Simulation summary

We ran one-shot HSE06 on r2SCAN+rVV10 orbitals and geometries on an antipolar Pbca Hf0.5Zr0.5O2 (100) slab in vacuum (6 cation layers) (indexed on a 10.0 × 5.2 × 5.1 Å cell, Hf and Zr in alternate planes, with 1 × (O replaced by NH) on each face per 27 Å² cell) (remark: not checked against measurements; sensitive to the arrangement of H; the k-mesh can miss a band edge) and found that its electron affinity from the bulk CBM, averaged over both surfaces is 2.05 eV. When a substrate-free ZrO2 film 6 cation layers thick, cut parallel to the (100) plane of the non-polar Pbcn crystal (indexed on a 5.0 × 5.6 × 5.2 Å cell, with 1 H2O taken up on each face per 29 Å² cell) is calculated with one-shot HSE06 on r2SCAN+rVV10 orbitals and geometries (remark: not checked against measurements; the Pbcn crystal isn't quite a minimum; sensitive to the arrangement of H; the k-mesh can miss a band edge), the electron affinity from the bulk CBM, averaged over both surfaces is 1.66 eV. We ran r2SCAN+rVV10 on a free-standing (001) film of 7 cation layers cut from monoclinic (P21/c) HfO2 (bare) (remark: not checked against measurements; the k-mesh can miss a band edge) and found that its electron affinity from the bulk CBM, averaged over both surfaces is 3.21 eV.